Calculated properties

formula & symmetry & functional & result & experimental value \\
\hline
TlSe-type TlS & - & r²SCAN+rVV10 & net moment 0.00 μB/atom & - \\
Fe$_{2}$Fr$_{7}$Cl$_{11}$ & No. 12 & r²SCAN+U+rVV10 & calculated least direct gap 3.30 eV & - \\
Ge$_{4}$As$_{2}$Te$_{7}$ & No. 166 & r²SCAN+rVV10 & volume 27.1 Å³/atom & - \\
NaC$_{2}$N$_{3}$ & No. 5 & DFT (r2SCAN) & shear modulus 20 GPa; Young's modulus 51 GPa & - \\
Co$_{8}$ThLuB$_{2}$ & No. 65 & DFT (r2SCAN) & density 10.14 g/cm³; energy above competing phases 36 meV/atom; cohesive energy 5.27 eV/atom; states at Fermi level 0.72 per eV per atom & - \\
ThHfO4 & C2/c & DFT (r2SCAN) & volume 13.6 Å³/atom & - \\
Be$_{2}$CaB$_{2}$N$_{4}$ & No. 83 & DFT-PBE & net moment 0.00 μB/atom & - \\
ZnCu$_{2}$GeS$_{4}$ & No. 112 & hybrid DFT (HSE06) & calculated band gap 1.01 eV & ZnCu2GeS4 (orthorhombic, Pmn21): band gap = 2.0 eV \\